Relaxed structures from a DFT study of the gas-phase ligand exchange RuH2Cl2 + AlH3 → RuH3Cl + AlH2Cl

They can include metastable forms and fragments. Learned potentials proposed many of the starting structures.

A free molecule (2 Cl, 2 H and 1 Ru atoms, singlet), relaxed in ωB97X-D3(BJ):
5
pbc="F F F"
Ru -0.179 -0.221 -0.225
Cl 1.398 -1.727 -0.389
Cl -1.993 0.994 -0.367
H -0.006 -0.021 1.287
H 0.78 0.975 -0.307

A free molecule (1 Cl, 3 H and 1 Ru atoms, singlet), relaxed in ωB97X-D3(BJ):
5
pbc="F F F"
Ru 0.553 0.356 -0.11
Cl 0.96 -1.419 1.12
H -0.52 1.191 0.625
H -0.073 -0.131 -1.436
H -0.92 0.003 -0.198

The products' complex (1 Al, 2 Cl, 5 H and 1 Ru atoms, triplet), relaxed in ωB97X-D3(BJ):
9
pbc="F F F"
Ru -0.711 -0.056 0.445
Cl -1.73 -1.323 1.965
Cl 1.792 0.438 1.434
H -1.587 1.256 0.442
H -1.879 0.046 -0.571
Al 1.437 -0.061 -0.639
H -0.049 0.977 -0.748
H 0.21 -1.279 -0.564
H 2.517 0.003 -1.764

The reactants' complex (1 Al, 2 Cl, 5 H and 1 Ru atoms, triplet), relaxed in ωB97X-D3(BJ):
9
pbc="F F F"
Ru 0.044 -0.397 0.638
Cl 0.747 -2.49 0.901
Cl -1.479 -0.151 2.309
H 0.97 0.486 1.532
H -0.154 1.26 0.215
Al -0.113 0.567 -1.451
H 1.264 -0.155 -0.564
H -0.012 1.341 -2.801
H -1.266 -0.461 -0.779
